1. cobalt(II,III) oxide [I41/amd], neutral Co vacancy (6-fold site), Co-rich case, periodic cell with 28 atoms: PBE (remark: doubtful: the cells may be in different spin or electronic states, so their differences needn't come from the stated change) formation energy E_f -0.86 eV
2. In3GaN3As [Pm], Cd at the In position (next to 3 N), doped with 16.7% cadmium: r2SCAN electronic DOS in a window of about ±0.4 eV centered on the Fermi energy 0.086 states/eV per atom